* scandium zirconium nitride (Sc<sub>2</sub>ZrN) (Immm), (0 0 1) surface plane: DFT-r2SCAN WF 3.27 eV
* barium scandium indium oxide (Ba<sub>2</sub>ScInO<sub>5</sub>) (Ima2): DFT-r2SCAN E<sub>form</sub> -2.88 eV per atom
* indium molybdenum oxide (In<sub>2</sub>MoO<sub>6</sub>) (P321): r²SCAN+U+rVV10 theoretical energy band gap 2.49 eV
* CuSe<sub>6</sub>Br<sub>2</sub> (P-1): DFT-r2SCAN E<sub>form</sub> -0.13 eV per atom
* scandium zirconium nitride (Sc<sub>8</sub>ZrN<sub>6</sub>) (R-3), H interstitial defect: DFT-r2SCAN binding energy of a single interstitial H atom 0.70 eV, relaxation volume of one H interstitial -0.8 Å^3, M<sub>tot</sub>(host cell + one H atom) − M<sub>tot</sub>(host cell) 0.00 Bohr magnetons
* magnesium cadmium telluride (MgCd<sub>2</sub>Te<sub>3</sub>) (Cc): G₀W₀@r²SCAN (with r²SCAN's spin-orbit coupling added) theoretical spin-orbit-corrected G0W0 minimum direct gap 2.27 eV, theoretical difference between the direct and fundamental band gaps (G0W0+SOC) 0.00 eV
* cadmium arsenide (CdAs<sub>4</sub>) (P4<sub>1</sub>2<sub>1</sub>2): r²SCAN+rVV10 E<sub>form</sub> -0.08 eV per atom
* CaAl2As2 (R-3m): DFT-r2SCAN E<sub>form</sub> -0.82 eV per atom
* Cr3B2 (P4/mbm): DFT-r2SCAN crystallographic density D<sub>x</sub> 6.64 g cm⁻³, formation energy ΔE<sub>cp</sub> relative to the most competing phases 34 meV atom⁻¹, cohesive energy 4.87 eV per atom, Fermi-level density of states 0.77 per eV per atom; vs expt.: Cr3B2 (phase not stated): density 6.1 g/cm³
* anatase-type tantalum oxynitride, neutral Ta vacancy: DFT-r2SCAN vacancy-induced change in total magnetic moment 0.00 Bohr magnetons
* ordered ZnSn<sub>0.5</sub>Ge<sub>0.5</sub>N<sub>2</sub> (I-4): DFT-HSE06 volume 12.4 Å^3/atom
* Ca<sub>2</sub>Au<sub>3</sub> intermetallic (Immm), (0 1 0) surface plane: DFT-r2SCAN E<sub>surf</sub> 0.82 J m⁻²